Calculated properties

SrCaSSe (R3m) | SCAN+rVV10 | energy of formation: -2.40 eV/atom
tetragonal La1 Os1 Ru1 Si2 (No. 119) | AM05 (remark: doubtful: it includes the strain energy of another functional's geometry) | energy of formation: -0.79 eV/atom
Sc5RhNi4 (P4/mmm) | OFR2 (remark: doubtful: it includes the strain energy of another functional's geometry) | energy of formation: -0.59 eV/atom
cubic C2 In1 La6 Sb1 (No. 225) | mBEEF | energy of formation: -0.60 eV/atom